Simulation summary

O atom adsorbed on bare TiC(100), 0.82/nm² coverage by rev-vdW-DF2 (remark: the same calculation in r2SCAN+rVV10 missed its lab check) → binding energy to the surface (negative if bound) -5.60 eV, E(adsorbate/surface) − E(surface) − ½E(O<sub>2</sub>) -2.52 eV
amorphous oxide with a metal composition of In:Ga:Zn = 1:3:2, O atom (bonded to 1 In and 2 Ga; 3.02 Å from the defect) at interstitial H (charge -1; as H on metal; nearest metals Ga at 1.6 Å, Ga at 2.5 Å, Zn at 2.8 Å, Zn at 2.9 Å and Zn at 3.4 Å) by LAK on r²SCAN geometries (remark: such values missed their lab check; a learned potential made the glass; usually not the lowest form at this charge; includes a lasting rearrangement of the glass) → NQCC C_Q for ¹⁷O 5.54 MHz
(2×1) Si(100) with F on every dimer atom, one each, etch step (*Ge)2SiF2 + F(g) → (*Ge)SiF3 + *Ge• (F• breaking the Si-Ge back bond, from the Si side; once the site has reacted with 1 F2; Ge in place of three of the site's Si neighbours), surface area of 1.18 nm² per cell by HSE06-D3(BJ)//r²SCAN+rVV10 with a ωB97M-V cluster correction (remark: not checked against measurements; the path was followed in a higher electronic state) → reaction energy from the separated reactants to the product -4.11 eV
a-InGaZnO<sub>4</sub>, In atom (with a share of the trapped electrons; neighbours O at 2.10, 2.18 and 2.20 Å; nearest metal Zn at 2.66 Å; 2.08 Å from the defect) at an O vacancy (charge 0; the missing O was bonded to 2 Ga and 1 Zn; nearest metals In at 2.1 Å, Zn at 2.1 Å, Ga at 2.2 Å, Ga at 2.9 Å and In at 3.2 Å) by LAK ΔSCF on r²SCAN geometries (remark: not checked against measurements; a learned potential made the glass) → In 3d chemical shift in binding energy, referenced to the average of all In sites in the defect-free film -0.73 eV
amorphous oxide with a metal composition of In:Ga:Zn = 4:2:3, Zn atom (neighbours O at 1.96, 2.01, 2.09, 2.12 and 2.16 Å; nearest metal Zn at 2.92 Å), defect-free, melt-quenched sample 4 by r²SCAN ΔSCF (remark: not checked against measurements; a learned potential made the glass) → Zn 2p chemical shift in binding energy, referenced to the average of all Zn sites in the defect-free film -0.21 eV
wurtzite AlN with Zn on 8.33% of the cation sites and Ta on 4.17% of the cation sites, stress-free, one quasi-random Al42Zn4Ta2N48 cell, single domain by DFT-LDA (remark: the same calculation in r2SCAN+rVV10 missed its lab check) → piezoelectric modulus d<sub>33</sub> 7.3 pm/V, piezoelectric modulus d<sub>31</sub> -3.0 pm/V, piezoelectric modulus d<sub>15</sub> -3.3 pm/V, film piezoelectric modulus d33,f under substrate clamping, along c 5.22 pm/V
CH<sub>2</sub>CCH<sub>2</sub>* → CH<sub>2</sub>CCH* + H* on Ru(0001) by rev-vdW-DF2 → d(C–H) at the transition state for the bond being cleaved 1.62 Å, ν‡ (magnitude of the imaginary frequency, fixed slab) 834 cm^-1, transition-state net Bader charge of the adsorbate -0.58 e, ΔZPE‡ (forward) -0.12 eV
amorphous oxide with a metal composition of In:Ga:Zn = 2:1:1, O atom (bonded to 1 In, 1 Ga and 1 Zn; 3.22 Å from the defect) at an O vacancy holding one H (charge +1; as H on metal; the missing O was bonded to 2 In and 2 Zn; nearest metals Zn at 1.8 Å, Zn at 2.0 Å, In at 2.3 Å, In at 2.6 Å and Ga at 3.4 Å) by DFT (r2SCAN) (remark: not checked against measurements; a learned potential made the glass; without the cell's charged background, about 0.2 eV higher per unit of positive charge; with the core hole its sign may differ) → initial-state O 1s core-level binding energy shift relative to the O average in the defect-free film -0.09 eV, initial-state contribution to the O 1s binding energy shift, referenced to the same atom with no defect present -0.03 eV
gaseous GeF4(py)⁻, doublet, anion of: tetrafluoro(pyridine)germanium by ωB97X-D3(BJ) → Hirshfeld spin population on the pyridine ligand 0.97
bare m-HfO<sub>2</sub>(001) + 5.7 HCl(ads)/nm² in a rearranged geometry, surface area of 1.05 nm² per cell by r²SCAN+rVV10 (remark: a rebuilt layer, which a real surface needn't reach; from a provisional projection) → ICOHP(H-O), mean for added H bonded to 1 O -9.01 eV, mean ICOBI per H–O bond, added H with 1 O neighbours 0.74
bare Ag(111), ordered monolayer of the carboxylic acid C13H26O2 (R-COOH → RCOO* + ½ H2, R = dodecyl), 4.63 molecules per nm², 1 per cell by optB88-vdW on rev-vdW-DF2 geometries (remark: not checked against measurements; noisy by about 0.05 eV) → Φ<sub>bare</sub> 4.80 eV
gaseous WCl5(NEtMe), name: pentachloro(ethylmethylamido)tungsten by ωB97M-V//ωB97X-D3(BJ) (remark: not checked against measurements; far from the other functionals) → vertical electron affinity EA_v 3.68 eV, adiabatic electron affinity (AEA) 3.91 eV, negative-ion vertical detachment energy 4.07 eV
wurtzite ZnO:Si with 2.08% cation-site substitution and 2.08% of cation sites vacant for charge compensation, no applied stress, one SQS realization with cell contents Zn<sub>46</sub>SiO<sub>48</sub> by r²SCAN+rVV10 → average effective coordination number of Zn 3.9, mean Zn bond length 1.964 Å, average effective coordination number of Si 4.0, mean Si bond length 1.653 Å, average effective coordination number of O 3.8, mean O bond length 1.943 Å
amorphous indium-gallium oxide (1:5 In:Ga), O atom (bonded to 1 In and 3 Ga; 3.40 Å from the defect) at interstitial H (charge -1; as H on metal; nearest metals Ga at 1.7 Å, In at 2.0 Å, Ga at 3.1 Å, Ga at 3.2 Å and Ga at 3.2 Å) by DFT (r2SCAN) (remark: not checked against measurements; a learned potential made the glass; usually not the lowest form at this charge; includes a lasting rearrangement of the glass; without the cell's charged background, about 0.2 eV higher per unit of positive charge; with the core hole its sign may differ) → initial-state O 1s core-level binding energy shift relative to the O average in the defect-free film -0.69 eV, initial-state contribution to the O 1s binding energy shift, referenced to the same atom with no defect present -0.34 eV
wurtzite AlN(0001) thin-film capacitor with its top and bottom Ni(110) electrodes shorted together, 8-cation-layer film, fcc Ni electrodes strained to the film's lattice, monodomain, sharp interfaces by PBEsol on r²SCAN+rVV10 geometries (remark: not checked against measurements) → electric field across the film thickness (negative when opposing the polarisation) -3.0 MV/cm
hydroxylated wurtzite ZnO(0001), with 5.6 bridging OH per nm², reaction O-H* + HfCl4 → O-HfCl3* + HCl (first ligand exchange), 1.08 nm² cell by rev-vdW-DF2//r²SCAN+rVV10 (remark: not checked against measurements; a more strongly bound state lies off this path; the polar slab has an unscreened field) → adsorption energy of the reactant before it reacts (negative values mean binding) -3.20 eV
amorphous oxide with a metal composition of In:Ga:Zn = 3:1:2, Zn atom (bonded to 4 O; 3.66 Å from the defect) at an O vacancy (charge +2; the missing O was bonded to 3 In and 1 Zn; nearest metals Zn at 1.9 Å, In at 1.9 Å, In at 2.6 Å, In at 2.9 Å and In at 3.0 Å) by DFT (r2SCAN) (remark: such values missed their lab check; a learned potential made the glass) → ⁶⁷Zn quadrupolar coupling constant C_Q -26.1 MHz, η<sub>Q</sub> 0.43
theta-Al<sub>2</sub>O<sub>3</sub> (space group C2/m), N<sub>O</sub>-F<sub>O</sub> complex, ground-state structure at each charge state q by DFT (r2SCAN) (remark: its two charges lie on unlike sites or axes; not checked against measurements) → (1+/0) thermodynamic transition level above the valence band edge 1.10 eV, pressure coefficient of ε(+1/0) − E<sub>V</sub> 1 meV/GPa, ∂(E<sub>CBM</sub> − ε(+1/0))/∂P 43 meV/GPa
XeF<sub>2</sub> on the hydroxylated (0001) surface of hexagonal La<sub>2</sub>O<sub>3</sub> carrying 10.0 OH groups per nm², coverage 0.83 per nm², reacted: split into Xe (unbound) and 2 × F (on La), 2 Xe-F bonds opened by HSE06-D3//r²SCAN+rVV10 (remark: not checked against measurements; one of several forms of this termination; the surface is metastable, as it has a lower form; other products may be lower) → energy of reactive adsorption from the gas phase, negative for exothermic adsorption -4.74 eV
clean (100) surface of TiN, reaction Mo(NtBu)2(NMe2)2 → Mo(NtBu)2(NMe2)* + NMe2* (Mo(NtBu)2(NMe2)2 = bis(tert-butylimido)bis(dimethylamido)molybdenum) at a full inhibitor layer of bis(dimethylamino)dimethylsilane (bound by SiMe2(NMe2)2 → SiC4H12N* + C2H6N*; 1.1 per nm²), less one molecule per cell,, at a gas pressure of 10 Pa, in a 1.78 nm² simulation cell by transition-state theory on r²SCAN+rVV10 (remark: not checked against measurements; an unconfirmed saddle; with estimated vibrations) → log10 of the net rate per site in s⁻¹ at 150 °C, for this reaction in the absence of competing ones -7.7, log10 of the net rate per site in s⁻¹ at 250 °C, for this reaction in the absence of competing ones -3.7, log10 of the net rate per site in s⁻¹ at 350 °C, for this reaction in the absence of competing ones -1.0
low quartz (O<sub>2</sub>Si), Ga<sub>Si</sub>-C<sub>O</sub> complex, charge -1, spin 1, about C1 symmetry, nucleus: Ga with 3 O at 1.81 to 1.82 Å and 1 C at 1.89 Å, part of the defect, 1.89 Å from the atom with the most spin by hybrid DFT (HSE06) → ⁶⁹Ga quadrupole coupling constant -28.3 MHz, quadrupolar asymmetry parameter η<sub>Q</sub> 0.23, net unpaired spin inside the atomic Voronoi polyhedron 0.027 electrons, PAW-sphere s spin population of the atom -0.010 electrons, p-orbital spin population in the atom's PAW sphere -0.004 electrons, d contribution to the site's PAW-sphere spin magnetisation 0.024 electrons
amorphous indium-zinc oxide (2:1 In:Zn), Zn atom (bonded to 5 O; to 4 O without the defect; 2.86 Å from the defect) at interstitial H (charge -1; as a hydroxyl; nearest metals Zn at 2.6 Å, In at 2.7 Å, In at 2.8 Å, Zn at 2.9 Å and In at 3.1 Å) by HSE06 on r²SCAN geometries (remark: such values missed their lab check; a learned potential made the glass; it may ionize in a larger cell; metals trap two of the electrons, and in HSE06 such forms are almost never as stable as charge +1) → ⁶⁷Zn quadrupolar coupling constant C_Q 15.4 MHz
the third transition state in the aqueous cleavage of the Si-N bond of Si(NH2)(OH)2-NHSiH3 (a cluster model of silicon nitride) by F⁻, 3 further explicit waters, etchant at 1 mol/L, associative path; at this point: H transfer by B3LYP-D4/C-PCM → length of the Si–N bond to the leaving group 2.105 Å, imaginary frequency (absolute value) 824 cm^-1
elementary step SiF2I2* → SiFI2* + F* on Si-terminated MoSi2(10-11) (hexagonal phase) by harmonic transition-state theory on RPBE//rev-vdW-DF2 (remark: the reactant is unbound in this method, so this means little) → log10 of the forward rate constant in s⁻¹ at 200 °C 1.3, log10 of the forward rate constant in s⁻¹ at 300 °C 3.3, log10 of the forward rate constant in s⁻¹ at 400 °C 4.6
cubic Co (space group Fm-3m), H<sub>i</sub> diffusion, ferromagnetic phase, highest saddle-point configuration of the 3D diffusion pathway, 3 Co in the first shell of H by RPBE → minimum H-Co distance 1.59 Å, separation of the hydrogen atom from the closest ideal H-neighboring cobalt lattice site 1.45 Å, hydrogen hopping distance 1.54 Å
gas-phase reaction Re(SiH3)(CO)5 → Re(CO)5 + SiH3 by a collision-limit estimate on PBE0-D3(BJ) (remark: not checked against measurements) → upper bound on log10(k∞/s⁻¹) at 200 °C -11.7, upper bound on log10(k∞/s⁻¹) at 300 °C -6.4, upper bound on log10(k∞/s⁻¹) at 400 °C -2.7
the gas-phase abstraction Ru(dmbd)(CO)3 + NH2 → Ru(CH3C(CH2)C(CH2)CH2)(CO)3 + NH3, dmbd: 2,3-dimethylbutadiene by transition-state theory with Eckart tunneling on r²SCAN-D4//ωB97X-D3(BJ) (remark: not checked against measurements) → log10 k at 100 °C (high-pressure limit, k in cm³ molecule⁻¹ s⁻¹) -13.9, log10 k at 200 °C (high-pressure limit, k in cm³ molecule⁻¹ s⁻¹) -13.8, log10 k at 300 °C (high-pressure limit, k in cm³ molecule⁻¹ s⁻¹) -13.7, log10 k at 400 °C (high-pressure limit, k in cm³ molecule⁻¹ s⁻¹) -13.6
(111) twin boundary in monoclinic ZrO<sub>2</sub> by hybrid DFT (HSE06) (remark: not checked against measurements) → grain-boundary energy, γ<sub>GB</sub> 0.998 J m-2
single gas-phase pair of neutral B and As atoms, lowest electronic state found, head-on collision, vs. center-of-mass energy by scalar-relativistic r²SCAN (remark: not checked against measurements) → distance of closest approach at 1000 eV 0.3457 Å, distance of closest approach at 3000 eV 0.2082 Å
rock salt BiLu, r2SCAN-relaxed structure by PBEsol + Boltzmann transport with a constant mean free path (remark: not checked against measurements; without dispersion, so weakly bound layers or chains may lie too far apart) → [ρ(B) − ρ(0)]/ρ(0) (orbital, B ⊥ J, mean of three axes, Bλ = 100 T nm) 1.4 %, [ρ(B) − ρ(0)]/ρ(0) (orbital, B ⊥ J, mean of three axes, Bλ = 1000 T nm) 72 %, ordinary (orbital) longitudinal magnetoresistance averaged over three axes at a field–mean-free-path product of 100 T nm 0.14 %, ordinary (orbital) longitudinal magnetoresistance averaged over three axes at a field–mean-free-path product of 1000 T nm 3.4 %
AlCl* + H* → Al* + HCl* on the Rh(111) surface by optB88-vdW//rev-vdW-DF2 (remark: the same calculation in rev-vdW-DF2 missed its lab check) → activation energy relative to the separately adsorbed reactants 2.07 eV
vacancy-compensated Ba-doped Hf<sub>0.25</sub>Zr<sub>0.75</sub>O<sub>2</sub> (monoclinic, P21/c) with 6.25% Ba on cation sites and 3.12% vacancies on O sites, no applied stress, one SQS realization with cell contents Zr<sub>23</sub>Hf<sub>7</sub>Ba<sub>2</sub>O<sub>62</sub> by hybrid DFT (HSE06) (remark: not checked against measurements) → short lattice constant of the pseudocubic cell 5.135 Å, intermediate-length cell edge in the pseudocubic setting 5.262 Å, length of the longest pseudocubic cell edge 5.328 Å